First-principles data

| Formula | Space group | Case | Functional | Remark | Energy of formation [eV] |
|---|---|---|---|---|---|
| hexagonal Sr$_6$PtBi$_2$ | P-62m | neutral Pt-on-Bi antisite defect (PtBi), 27-atom simulation cell, with respect to the elemental phases | rMS-RPBEl | doubtful: it includes the strain energy of another functional's geometry | 0.9 |
| SrCaGa4O8 | Imm2 | neutral O interstitial, 28-atom cell, from the pure elements | HSE06 hybrid DFT | - | 1.3 |
| tetragonal Zn$_6$S$_2$Se$_3$Te | P-4m2 | neutral Te-on-Se antisite defect (TeSe) (site 1 of 2), 24-atom simulation cell, with respect to the elemental phases | MS-B86bl | doubtful: it includes the strain energy of another functional's geometry | 0.6 |
| Sc10Ga3Sb3 | P-62m | neutral Ga-on-Sb antisite, 32-atom cell, from the pure elements | HSE06 hybrid DFT | doubtful: it includes the strain energy of another functional's geometry | 0.8 |